A Zn atom (bonded to 5 O; 2.71 Å from the defect) at interstitial H (charge -1; as H on metal; nearest metals Zn at 1.7 Å, Ga at 1.8 Å, Zn at 2.7 Å, Ga at 2.9 Å and Zn at 3.0 Å) in InGaZnO4 with an amorphous structure was studied in DFT-r2SCAN (remark: not checked against measurements; a learned potential made the glass; usually not the lowest form at this charge; without the cell's charged background, about 0.2 eV higher per unit of positive charge; with the core hole its sign may differ), where its initial-state zinc 1s core-electron binding energy minus its mean value in the film without defects equals -0.15 eV and its Zn 1s binding energy shift in the initial-state approximation, relative to the same atom without the defect equals 0.00 eV.